RbSSe2Sn [No. 2] by r2SCAN+rVV10 → conduction-band effective mass 0.56 mₑ
F11OV3 [No. 4] by r2SCAN+U+rVV10 → conduction-band effective mass 19.00 mₑ